| formula | case | functional | remark | result |
|---|---|---|---|---|
| aqueous reaction of water with Si(NH₂)₂F-NHSiH₃ (a model cluster for silicon nitride) that breaks the Si–N bond with the help of H₂PO₄⁻ | with 3 extra explicit water molecules and 1 M etchant, via an associative route | r²SCAN-D4/SMD//B3LYP-D4 | this method missed its lab check | ΔG(separated reactants → reactant complex) at 25 °C 8.1 kJ/mol; activation free energy from the separated reactants to the first transition state (Si–O bond formation) at 25 °C 32.3 kJ/mol; ΔG for forming the first intermediate, an adduct, from the separate reactants at 25 °C 11.7 kJ/mol; Gibbs energy ΔG of the 2nd intermediate (addition complex) relative to the infinitely separated reactants at 25 °C -0.8 kJ/mol; Int3 adduct free energy vs. free reactants (25 °C) -37.6 kJ/mol; fourth transition-state free energy with respect to infinitely separated reactants (hydrogen transfer, 25 °C) -37.4 kJ/mol |
| Si–Si oxidation by HO₂⁻(aq) in silicon modeled as the Si(SiH₃)₂(OH)-SiH₃ cluster | 4 additional explicit water molecules, 1 M etchant, stepwise oxidation | PBE0-D3(BJ)/SMD//B3LYP-D4 | this method missed its lab check | ΔG(separated reactants → reactant complex) at 25 °C -18.8 kJ/mol; activation free energy from the separated reactants to the first transition state (Si–O bond formation) at 25 °C 25.5 kJ/mol; relative Gibbs energy of the intermediate adduct (25 °C, separated reactants taken as zero) 3.5 kJ/mol; Gibbs free energy of TS2 (Si–O formation, Si–Si and O–O cleavage, H transfer) relative to the separated reactants at 25 °C 16.3 kJ/mol; Gibbs free energy of the product complex relative to the separated reactants at 25 °C -509.4 kJ/mol |
| aqueous-phase hydrolysis of the Ga-P linkage by H₃O⁺ in the Ga(OH)₂(H₂O)-PH₂ cluster representing GaP | hydrolysis reaction, 3 additional explicit waters, etchant concentration 1 mol/L | r²SCAN-D4/SMD//B3LYP-D4 | this method missed its lab check; includes the metal's uptake of water; the metal may hold too few waters | ΔG(separated reactants → reactant complex) at 25 °C -20.0 kJ/mol; Gibbs free energy of the first transition state (H transfer) relative to the separated reactants at 25 °C 31.9 kJ/mol; Gibbs energy of the reaction intermediate referenced to the infinitely separated reactants (bond still intact, nothing newly coordinated to the metal except water, 25 °C) -2.6 kJ/mol; Gibbs free energy of the product complex relative to the separated reactants at 25 °C -16.2 kJ/mol |
| reaction of the H₂PO₄⁻ anion with Sn(OH)₃–OSn(OH)₃ (model compound for SnO₂) that cleaves the Sn–O linkage in water | 3 additional explicit water molecules, 1 M etchant, pathway in which the metal first binds the incoming group | ωB97M-V/C-PCM//B3LYP-D4 | this method missed its lab check; includes the metal's uptake of water; the metal may hold too few waters; forms with a further bridge, which can be much lower, were left out | ΔG(separated reactants → reactant complex) at 25 °C -62.3 kJ/mol; activation free energy from the separated reactants to the first transition state (Sn–O bond formation) at 25 °C -60.7 kJ/mol; relative free energy of the pre-cleavage intermediate carrying a new non-aqua ligand on the metal (25 °C, sum of isolated reactants set to zero) -118.9 kJ/mol; relative free energy of TS2 at 25 °C (Sn-O cleavage, separated reactants taken as zero) -80.9 kJ/mol; Gibbs free energy of the product complex relative to the separated reactants at 25 °C -83.2 kJ/mol |
| the aqueous oxidation of the Si-Ge bond of Si(GeH3)2F-GeH3 (a cluster model of SiGe) by H2O2 | 3 further explicit waters, etchant at 1 mol/L, multistep oxidation | LC-ωPBE-D3(BJ)/SMD//B3LYP-D4 | this method missed its lab check | ΔG(separated reactants → reactant complex) at 25 °C 28.5 kJ/mol; relative Gibbs energy of the intermediate adduct (25 °C, separated reactants taken as zero) 56.5 kJ/mol; ΔG‡ of TS2 measured from the separated reactants at 25 °C (Ge–O formation with Si–Ge and O–O scission) 108.3 kJ/mol; Gibbs free energy of the product complex relative to the separated reactants at 25 °C -415.6 kJ/mol |
| cleavage of the Si–O bond by aqueous F⁻ in the Si(OH)F₂-OSiH₃ cluster model of SiO₂ | with 3 extra explicit water molecules and 1 M etchant, via an associative route | PBE0-D3(BJ)/SMD//B3LYP-D4 | this method missed its lab check | ΔG(separated reactants → reactant complex) at 25 °C 8.4 kJ/mol; ΔG for forming the first intermediate, an adduct, from the separate reactants at 25 °C -9.1 kJ/mol; Gibbs energy at 25 °C of the second transition state, where the silicon–oxygen bond forms, referenced to infinitely separated reactants 21.8 kJ/mol; Gibbs energy ΔG of the 2nd intermediate (addition complex) relative to the infinitely separated reactants at 25 °C 23.0 kJ/mol; Gibbs free energy of TS3 (2 H transfers) relative to the separated reactants at 25 °C 58.1 kJ/mol; Int3 adduct free energy vs. free reactants (25 °C) 43.0 kJ/mol |
| oxidation by aqueous HO₂⁻ of the Ge–Ge bond in germanium modeled as a GeH₂(GeH₃)–GeH₃ cluster | etchant conc. 1 M, single-step oxidation, 3 added explicit H₂O | DLPNO-CCSD(T)/CBS//B3LYP-D4 plus ωB97M-V/SMD solvation | this method missed its lab check | ΔG(separated reactants → reactant complex) at 25 °C 18.9 kJ/mol; Gibbs energy of the transition state relative to the separated reactants (2 Ge-O bonds form, Ge-Ge breaks, O-O breaks and H transfer, 25 °C) 114.1 kJ/mol; Gibbs free energy of the product complex relative to the separated reactants at 25 °C -323.2 kJ/mol |
| Ge–H bond scission by HF₂⁻(aq) in the Ge(GeH₃)₃-H cluster model of germanium | extra explicit H2O: 3, etchant: 1 mol/L, pathway: direct, no adduct | PBE0-D3(BJ)/SMD//B3LYP-D4 | this method missed its lab check | ΔG(separated reactants → reactant complex) at 25 °C 28.4 kJ/mol; Gibbs free energy of activation for Ge–F bond formation, Ge–H bond cleavage and H transfer at 25 °C relative to the separated reactants 136.9 kJ/mol; Gibbs free energy of the product complex relative to the separated reactants at 25 °C 44.0 kJ/mol |
| Ge–H bond cleavage by F⁻ in the germanium cluster model GeH(GeH₃)₂–H in aqueous solution | no further explicit waters, etchant at 1 mol/L, direct path with no adduct | ωB97M-V/C-PCM//B3LYP-D4 | this method missed its lab check; with so few waters the separated reactants lie too high, so the etchant seems too reactive | ΔG(separated reactants → reactant complex) at 25 °C 16.6 kJ/mol; Gibbs free energy of the product complex relative to the separated reactants at 25 °C 114.3 kJ/mol |
| aqueous Si-O hydrolysis of low-k OSG (cluster model Si(CH₃)₃-OSiH₃) | 3 additional explicit water molecules, pure water, direct pathway without an adduct | DLPNO-CCSD(T)/CBS//B3LYP-D4 plus ωB97M-V/SMD solvation | this method missed its lab check | ΔG(separated reactants → reactant complex) at 25 °C 24.3 kJ/mol; Gibbs energy of activation Δ‡G at 25 °C referenced to the separated reactants (Si–O bond making and breaking, 4 hydrogen transfers) 163.6 kJ/mol; Gibbs free energy of the product complex relative to the separated reactants at 25 °C 35.5 kJ/mol |
| splitting of the silicon–nitrogen bond of Si(NH₂)₂-NH in the Si(NH₂)₂NH(SiH₂NH)₃ ring, a molecular model of silicon nitride, on reaction with HF in water | with 3 extra explicit water molecules and 1 M etchant, via an associative route | ωB97M-V/C-PCM//B3LYP-D4 | this method missed its lab check | ΔG(separated reactants → reactant complex) at 25 °C 13.4 kJ/mol; activation free energy from the separated reactants to the first transition state (Si–F bond formation) at 25 °C 31.0 kJ/mol; ΔG for forming the first intermediate, an adduct, from the separate reactants at 25 °C -38.3 kJ/mol; Gibbs energy ΔG of the 2nd intermediate (addition complex) relative to the infinitely separated reactants at 25 °C 20.5 kJ/mol; free energy of the H-transfer transition state TS3 relative to the isolated reactants at 25 °C 20.1 kJ/mol; Int3 adduct free energy vs. free reactants (25 °C) 10.2 kJ/mol |
| the aqueous cleavage of the Si-N bond of Si(OH)2-NH in the ring Si(OH)2NH(SiH2NH) (a cluster model of silicon nitride) by HF with H3O⁺ | 3 further explicit waters, etchant at 1 mol/L, its parts already together, associative path | ωB97M-V/C-PCM//B3LYP-D4 | this method missed its lab check | ΔG(separated reactants → reactant complex) at 25 °C -13.0 kJ/mol; relative Gibbs energy of the intermediate adduct (25 °C, separated reactants taken as zero) -68.6 kJ/mol; relative free energy of TS2 at 25 °C (Si-N cleavage, separated reactants taken as zero) -79.5 kJ/mol; Gibbs free energy of the product complex relative to the separated reactants at 25 °C -156.8 kJ/mol |
| aqueous-phase hydrolysis of the In-O linkage by H₃O⁺ in the In(OH)F(H₂O)-OIn(OH)₂(H₂O) cluster representing In₂O₃ | hydrolysis reaction, 3 additional explicit waters, etchant concentration 1 mol/L | LC-ωPBE-D3(BJ)/SMD//B3LYP-D4 | this method missed its lab check; includes the metal's uptake of water; the metal may hold too few waters; forms with a further bridge, which can be much lower, were left out | ΔG(separated reactants → reactant complex) at 25 °C -74.7 kJ/mol; relative Gibbs free energy of the In–O cleavage TS at 25 °C (separated reactants = 0) -20.7 kJ/mol; Gibbs free energy of the product complex relative to the separated reactants at 25 °C -42.3 kJ/mol |
| reaction of the H₂PO₄⁻ anion with Si(OSiH₃)F₂–OSiH₃ (model compound for SiO₂) that cleaves the Si–O linkage in water | with 3 extra explicit water molecules and 1 M etchant, via an associative route | ωB97M-V/SMD//B3LYP-D4 | this method missed its lab check | ΔG(separated reactants → reactant complex) at 25 °C 21.5 kJ/mol; ΔG for forming the first intermediate, an adduct, from the separate reactants at 25 °C 2.0 kJ/mol; Gibbs energy at 25 °C of the second transition state, where the silicon–oxygen bond forms, referenced to infinitely separated reactants 30.6 kJ/mol; Gibbs energy ΔG of the 2nd intermediate (addition complex) relative to the infinitely separated reactants at 25 °C 16.2 kJ/mol; Int3 adduct free energy vs. free reactants (25 °C) 36.2 kJ/mol; Gibbs free energy of the fourth intermediate (adduct) relative to the separated reactants at 25 °C 32.3 kJ/mol |
| aqueous cleavage of the Si-O bond of Si(CH3)3-OSi(CH3)2(OSi(CH3)3) by OH⁻ | with 3 extra explicit water molecules and 1 M etchant, via an associative route | r²SCAN-D4/SMD//B3LYP-D4 | this method missed its lab check | ΔG(separated reactants → reactant complex) at 25 °C 29.4 kJ/mol; activation free energy from the separated reactants to the first transition state (Si–O bond formation) at 25 °C 81.4 kJ/mol; relative Gibbs energy of the intermediate adduct (25 °C, separated reactants taken as zero) 72.9 kJ/mol; relative free energy of TS2 at 25 °C (Si-O cleavage, separated reactants taken as zero) 88.5 kJ/mol; Gibbs free energy of the product complex relative to the separated reactants at 25 °C 13.7 kJ/mol |
| Ge–H bond cleavage in Ge(OH)₃-H by HF in aqueous solution | with 3 extra explicit water molecules and 1 M etchant, via an associative route | PBE0-D3(BJ)/SMD//B3LYP-D4 | this method missed its lab check | ΔG(separated reactants → reactant complex) at 25 °C 18.5 kJ/mol; free energy of TS1 with respect to the isolated reactants at 25 °C (Ge–F formation with 2 H transfers) 44.0 kJ/mol; relative Gibbs energy of the intermediate adduct (25 °C, separated reactants taken as zero) 40.7 kJ/mol; relative Gibbs energy of TS2 (Ge-H cleavage and H transfer, 25 °C, separated reactants = 0) 115.9 kJ/mol; Gibbs free energy of the product complex relative to the separated reactants at 25 °C 5.2 kJ/mol |